Simulation summary

We ran SevenNet-0 (machine-learned potential) on a Cl substitutional on F in CsSrF3 (Pm-3m, #221) (1 in 21) and found that its substitution energy E_sub is 1.86 eV.
We ran HSE06 on Au substituting for Pt (next to 11 Fe and 1 Mn) in MnFe8Pt3 (P2/m) (1 in 6) (remark: not the ground state; doubtful: it includes the strain energy of another functional's geometry) and found that its substitution energy E_sub is 0.50 eV.
When a Si substitutional on Ga in ordered Sc0.5Ga0.5N (P3m1, #156) (1 in 9) is calculated with SevenNet-0 (machine-learned potential), the substitution energy E_sub is -1.56 eV.
We ran SOGGA on a Sc substitutional on Fe in Fe3Ge (Pm-3m, #221) (1 in 24) (remark: doubtful: it includes the strain energy of another functional's geometry) and found that its substitution energy E_sub is -0.01 eV.
When a Sn substitutional on Al (3-fold site) in YAl3C3 (P6_3/mmc, #194) (1 in 18) is calculated with LAK (remark: doubtful: it includes the strain energy of another functional's geometry), the substitution energy E_sub is 3.15 eV.
We ran PBEsol on a Si substitutional on In (site 2 of 2) in ordered In0.75Ga0.25As (Pmm2, #25) (1 in 12) and found that its substitution energy E_sub is 1.02 eV.
When a Sc substitutional on Ge in CuAl2-type FeGe2 (1 in 16) is calculated with r²SCAN+rVV10, the substitution energy E_sub is -1.48 eV.
We ran HSE06 on a Ga substitutional on Cu in Pt7Cu (Fm-3m, #225) (1 in 4) (remark: doubtful) and found that its substitution energy E_sub is -1.56 eV.
We ran PET-OMAD-S (machine-learned potential) on Ag substituting for Pt (next to 3 Ca, 4 Pt, 3 Sn and 1 Y) in CaYPt4Sn2 (P-6m2) (1 in 16) and found that its substitution energy E_sub is 0.87 eV.
When a S substitutional on P (site 2 of 2) in La4P3F (Cmmm, #65) (1 in 12) is calculated with PET-MAD-S 1.6 (machine-learned potential), the substitution energy E_sub is -1.27 eV.
When a C substitutional on Ge in thortveitite-type Sc2Ge2O7 (C2/m, #12) (1 in 6) is calculated with PBEsol, the substitution energy E_sub is 2.78 eV.
We ran r2SCAN on Si substituting for Sb in Y2Sb (I4/mmm) (1 in 10) and found that its substitution energy E_sub is 1.01 eV.
When an In substitutional on Ag in Ba3Au3Ag2 (P2_1/m, #11) (1 in 8) is calculated with PBEsol, the substitution energy E_sub is -0.15 eV.
We ran r2SCAN on a Zr substitutional on Hf (site 1 of 3) in Hf5C4N (C2/m, #12) (1 in 15) and found that its substitution energy E_sub is 0.13 eV.
We ran r2SCAN on Sb substituting for Se (site 2 of 2) in Pb8SSe6Te (Cmmm) (1 in 12) and found that its substitution energy E_sub is 2.00 eV.
We ran PET-OMat-S (machine-learned potential) on a Zr substitutional on Hf in Mg2Hf2Pt3 (R-3m, #166) (1 in 8) and found that its substitution energy E_sub is 0.10 eV.
We ran PBEsol on a Mg substitutional on Au in A15 V3Au (Pm-3n, #223) (1 in 8) and found that its substitution energy E_sub is 1.66 eV.
We ran r²SCAN+SOC on an Ag substitutional on Ti in MAX-phase Ti2GaN (1 in 16) and found that its substitution energy E_sub is 3.49 eV.
When a Na substitutional on Cu (site 1 of 2) in kesterite-type Cu2ZnGeS4 (1 in 10) is calculated with r²SCAN+D3(BJ), the substitution energy E_sub is -1.02 eV.
When a vanadium substitutional on Ti (site 2 of 2) in Ti2Ir3Rh3 (P-6m2, #187) (1 in 6) is calculated with HSE06, the substitution energy E_sub is 1.07 eV.
When a Re substitutional on W in WMo2Cr (P4mm, #99) (1 in 8) is calculated with LDA (remark: doubtful: it includes the strain energy of another functional's geometry), the substitution energy E_sub is 0.09 eV.
We ran PBEsol on a Pt substitutional on Al in CsCl-type IrAl (1 in 16) and found that its substitution energy E_sub is 2.75 eV.
We ran mBEEF on a Sr substitutional on Y (14-fold site) in Y3ZrRh4 (P4/mmm, #123) (1 in 12) (remark: doubtful: it includes the strain energy of another functional's geometry) and found that its substitution energy E_sub is 1.64 eV.
We ran rSCAN on Ta substituting for Zr in ZrTiVN3 (P3m1) (1 in 4) (remark: doubtful: it includes the strain energy of another functional's geometry) and found that its substitution energy E_sub is 1.36 eV.